wurtzite GaN, K dopant on a Ga site (K_Ga), charge 0, spin 1, about Cs symmetry, nucleus: Ga with 4 N at 1.92 to 1.96 Å, 1.96 Å from the atom with the most spin, mean of 2 alike | PBEsol on HSE06 geometries (remark: the isotropic part lacks core polarization) | isotropic ⁶⁹Ga hyperfine coupling a: -31.2 MHz | axial ⁶⁹Ga hyperfine coupling b (A∥ = a + 2b): -1.11 MHz